DFT results

At the transition-state theory on optB88-vdW//r2SCAN+rVV10 level, the reaction O-H* + MoO2Br2 → O-MoOBr2(OH)* on native oxide of tungsten, modeled as amorphous WO3 with 4.1 OH per nm² (surface cell area 1.46 nm², p = 10 Pa) (remark: r2SCAN+rVV10 missed its lab check on sticking probabilities; a lower path may exist; one patch of a glass that a learned potential made; with estimated vibrations) shows a log k (base 10, k in s⁻¹) for the surface reaction from the adsorbed state at 250 °C of 7.0.